Calculated properties

crystal; space group; system; theory; result
trigonal CSi3; P3m1, no. 156; +0.5% biaxial strain in the (0001) plane; DFT-PBEsol; "electronic DOS in a window of about ±0.2 eV centered on the Fermi energy 0.186 states/eV per atom; energy relative to the unstrained structure 0.192 meV atom⁻¹; average in-plane stress (tensile positive) 0.962 GPa"
orthorhombic Al5Rh; Amm2, no. 38; -1.5% uniaxial strain along [010]; DFT-PBEsol; "electronic DOS in a window of about ±0.2 eV centered on the Fermi energy 0.422 states/eV per atom; energy relative to the unstrained structure 1.450 meV atom⁻¹; uniaxial stress (tension positive) -1.883 GPa"